Computed values

Formula; Symmetry; Case; Theory; Surface energy per unit area [J/m2]
(100)-oriented cubic Sc3In surface; -; -; r2SCAN; 1.2
(10-11)-oriented PdSnF6 surface; #148; -; r2SCAN; 0.7
(110)-oriented TiTc surface; #221; -; r2SCAN; 2.6
MgCuSb; Pnma; (201) surface; r2SCAN; 0.6
Cs2Cd3Te4; Ibam; (010) surface; r²SCAN+rVV10; 0.3
(104)-oriented Ba2Ag3InSn4 surface; #115; -; r2SCAN; 0.6
(0001)-oriented KPd2Pb surface; #194; -; r2SCAN; 0.4
(0001)-oriented Ho2CCl2 surface; #166; -; r²SCAN+rVV10; 0.1